| formula | space group | case | theory | calculated band gap [eV] |
|---|---|---|---|---|
| La6Sn3O2 | I4/mmm | (101) surface, 9.5 Å film | HSE06 hybrid DFT | 0.00 |
| AuAg4 (110) | I4/m | 13.6 Å slab | DFT (PBEsol) | 0.00 |
| Pd6Ge2Sb (10-10) | P-62m | 6.2 Å slab | HSE06 hybrid DFT | 0.00 |
| ScInSb6Se8Te4 | - | two-dimensional structure | DFT (PBEsol) | 0.40 |